Simulation summary

Calculations on SnAlMn₄C₂ in P6̄m2 with GGA-PBEsol (remark: not the ground state) yield a length of lattice vector a of 2.936 Å, a unit-cell edge length c of 12.30 Å, a density of 7.040 g/cm^3, a mean NN distance of 2.144 Å and a min. internuclear distance of 1.961 Å.